With PET-OMat-S (machine-learned potential), we obtain for Cu$_{2}$InGaSeTe$_{3}$ in P1, No. 1 (under 6 GPa pressure) a wavenumber of the lowest-lying optical phonon at the Brillouin zone centre (negative if imaginary) of 35.89 cm^-1.

Calculations on Ca$_{2}$Pd$_{3}$In in R$\bar{3}$m, No. 166 with r2SCAN yield a wavenumber of the lowest-lying optical phonon at the Brillouin zone centre (negative if imaginary) of 73.94 cm^-1.

With MACE-MPA-0 (machine-learned potential), we obtain for HfCr$_{2}$SiC$_{4}$ in P3m1, No. 156 a wavenumber of the lowest-lying optical phonon at the Brillouin zone centre (negative if imaginary) of 90.02 cm^-1.

With PBEsol+D3(BJ), we obtain for CsMg$_{4}$Bi$_{3}$ in P4/mmm, No. 123 a wavenumber of the lowest-lying optical phonon at the Brillouin zone centre (negative if imaginary) of 46.30 cm^-1.